* tetragonal MgHg4Se2Te3 (space group I-4m2): DFT-LDA (remark: doubtful: it includes the strain energy of another functional's geometry) formation enthalpy -0.4 eV atom⁻¹
* cubic CoGe2TeO6 (space group Fm-3m): GGA-PBEsol magnetic moment 0.3 μB per atom
* rhombohedral Sb2STe2 (space group R3m): r²SCAN+rVV10 calculated min. direct gap 0.843 eV
* BiLiOS (space group P4/nmm): HSE06 hybrid DFT calculated min. direct gap 2.424 eV